Calculated properties

non-crystalline Hf18.3Ti15O66.7 was studied in r2SCAN+rVV10 (remark: a learned potential made the glass), where its harmonic heat capacity at 100 K equals 0.144 J g⁻¹ K⁻¹, its harmonic heat capacity at 150 K equals 0.222 J g⁻¹ K⁻¹, its harmonic heat capacity at 200 K equals 0.284 J g⁻¹ K⁻¹, its harmonic heat capacity at 250 K equals 0.331 J g⁻¹ K⁻¹, its harmonic heat capacity at 300 K equals 0.366 J g⁻¹ K⁻¹ and its harmonic heat capacity at 400 K equals 0.411 J g⁻¹ K⁻¹.
Within r2SCAN+rVV10, non-crystalline germanium-antimony-tellurium (31 at.% Ge, 34 at.% Sb and 35 at.% Te) (remark: a learned potential made the glass) is found to have a ρ of 5.77 g/cm³.
Within r2SCAN+rVV10, non-crystalline Zn29.9Ga16.1O54 (remark: a learned potential made the glass; this method failed its lab check; its conductivities tend to be low) is found to have a k_AF (T = 600 K) of 0.870 W/mK.
Within r2SCAN+rVV10, non-crystalline Si21.9Al10.7Ca8.7O39.4N19.4 (remark: a learned potential made the glass) is found to have a ρ of 2.843 g/cm³, a Young's modulus E of 113.257 GPa, an average number of nearest neighbors per cation of 4.486, an average bond length of 1.925 Å and a ΔE_form of -2.481 eV atom⁻¹.
Within r2SCAN+rVV10, amorphous Si89B11 at 2.267 g/cm³ (remark: a learned potential made the glass; this method failed its lab check; its conductivities tend to be low) is found to have a k_AF (T = 600 K) of 0.812 W/mK.
Within DFT-HSE06, the Mg_{Si} defect in non-crystalline SiO2 (arithmetic mean over sites) (remark: this method missed its lab check; a learned potential made the glass; HSE06 spreads holes too much in silica) is found to have a -1 → 0 charge transition level above the valence band top, atoms fixed in the relaxed structure of charge state -1 of 1.08 eV, a vertical charge transition level below the CBM, charge -1 to 0 of 6.41 eV, a -1 → -2 charge transition level above the valence band top, atoms fixed in the relaxed structure of charge state -1 of 5.84 eV, a vertical charge transition level below the CBM, charge -1 to -2 of 1.65 eV, a -2 → -1 charge transition level above the valence band top, atoms fixed in the relaxed structure of charge state -2 of 2.43 eV and a vertical charge transition level below the CBM, charge -2 to -1 of 5.06 eV.
Within r2SCAN+rVV10, amorphous Si70Al24B6 oxynitride with 68% N (remark: a learned potential made the glass) is found to have a ρ of 2.92 g/cm³.
Within DFT-r2SCAN, Y-Hf-O glass (cation ratio Y:Hf = 53:47) (remark: a learned potential made the glass) is found to have an ε(0) of 18.326.